Computed values

According to r2SCAN meta-GGA, w-ZnO with 8.33% Sc and 4.17% compensating vacancies on the cation sublattice (relaxed lattice parameters and positions (zero stress), one Zn42Sc4O48 SQS, no configurational averaging) (remark: not checked against measurements; functionals disagree widely) has an electromechanical coupling kt² of 18.5 %.

According to DFT (PBEsol), wurtzite GaN co-doped with Ca (16.7% of cation sites) and Si (16.7% of cation sites) ((0001) thin film under 0% biaxial strain, one quasirandom Ga32Ca8Si8N48 supercell) (remark: not checked against measurements) has an electromechanical coupling kt² of 1.9 %.

According to r2SCAN+rVV10, calcium-doped wurtzite ZnS (33.3% of cation sites) (relaxed lattice parameters and positions (zero stress), one Zn32Ca16S48 SQS, no configurational averaging) (remark: not checked against measurements) has an electromechanical coupling kt² of 15.9 %.

According to HSE06 hybrid DFT, w-ZnO with Li at 4.17% of the metal sites and charge-balancing vacancies at 2.08% of the O sites (relaxed lattice parameters and positions (zero stress), one Zn46Li2O47 SQS, no configurational averaging) (remark: not checked against measurements) has an electromechanical coupling kt² of 7.5 %.